We ran r²SCAN on CaGeSe2 [Pmc2_1] and found that its average electron effective mass is 0.29 mₑ.

We ran r2SCAN+rVV10 on C4H5ON2Br [P-1] and found that its average electron effective mass is 4.90 mₑ.

When Rb2Sn(IO3)6 [R-3] is calculated with r²SCAN, the average electron effective mass is 1.10 mₑ.

We ran r2SCAN+rVV10 on PNH3F5 [P21/c] and found that its average electron effective mass is 0.59 mₑ.

We ran r2SCAN+rVV10 on C6H9BrN2O6P2 [P-1] and found that its average electron effective mass is 10.00 mₑ.

When Cs2NpI4Cl2 [C2/m] is calculated with r2SCAN+rVV10, the average electron effective mass is 20.00 mₑ.

When C16H13ClINO [P-1] is calculated with r2SCAN+rVV10, the average electron effective mass is 5.40 mₑ.

We ran r2SCAN+rVV10 on bismuth(III) oxide [Pbcn] and found that its average electron effective mass is 0.90 mₑ.

We ran r²SCAN on DyHo2YN4 (dysprosium holmium yttrium nitride) [P2/m] and found that its average electron effective mass is 0.20 mₑ.

When CsV3O(PO4)(P2O7)2 [Cm] is calculated with r2SCAN+U, the average electron effective mass is 6.20 mₑ.

We ran r2SCAN+rVV10 on C12H17NO4S [P21] and found that its average electron effective mass is 6.40 mₑ.

We ran r2SCAN+rVV10 on C9H21Cl2N3OPt [P-1] and found that its average electron effective mass is 4.50 mₑ.

When TlEuPS4 [Pnma] is calculated with r2SCAN+rVV10, the average electron effective mass is 0.65 mₑ.

When Tl2SrPuS4 (thallium strontium plutonium sulfide) [P2/m] is calculated with r2SCAN+rVV10, the average electron effective mass is 5.50 mₑ.

When BeCdSn2P4 (beryllium cadmium tin phosphide) [I-4] is calculated with r²SCAN, the average electron effective mass is 0.27 mₑ.

We ran r²SCAN on CsRb(BH4)2 [P-3m1] and found that its average electron effective mass is 0.65 mₑ.

We ran r2SCAN+rVV10 on RbCePo2 [P6_3/mmc] and found that its average electron effective mass is 20.00 mₑ.

We ran r2SCAN+rVV10 on Tl2US4 (thallium uranium sulfide) [Pbam] and found that its average electron effective mass is 3.30 mₑ.

We ran r2SCAN+rVV10 on Sr8As5I [I-4] and found that its average electron effective mass is 1.30 mₑ.

When GeSb2Se4 [R3m] is calculated with HSE06+SOC, the average electron effective mass is 0.16 mₑ.

When C10H11NO4 [P-1] is calculated with r2SCAN+rVV10, the average electron effective mass is 19.00 mₑ.

When Tl4CaPu3O12 (thallium calcium plutonium oxide) [Im-3m] is calculated with r²SCAN, the average electron effective mass is 3.30 mₑ.

When KPaP2 (potassium protactinium phosphide) [R-3m] is calculated with r2SCAN+rVV10, the average electron effective mass is 4.30 mₑ.

We ran r2SCAN+U on Pb2VO(PO4)2 [P21/c] and found that its average electron effective mass is 25.00 mₑ.